Calculated properties

crystal, space group, method, remark, result
half-Heusler TiCoAs, -, r²SCAN, -, compression modulus 178 GPa
ordered CdS0.2Te0.8, "I-4m2, #119", PBEsol, -, mean atomic volume 32 Å^3/atom
BeZn7S5Se3, "P3m1, #156", PBEsol, -, compression modulus 75 GPa
ScRhNiCd, F-43m, HSE06, without LO-TO splitting, maximum zone-center phonon frequency (no LO-TO splitting) 222 cm^-1